First-principles data

We ran r2SCAN on HSE06 geometries on the (Fe_Ga + V_N) complex in GaN (gallium(III) nitride) (charge +3, spin 5/2, about C3v symmetry, nucleus: Ga with 4 N at 1.91 to 2.00 Å and 1 Fe at 2.71 Å, 2.71 Å from the atom with the most spin, mean of 3 alike) (remark: the sign means little, as η is near 1) and found that its C_Q(⁶⁹Ga) is 22.5 MHz.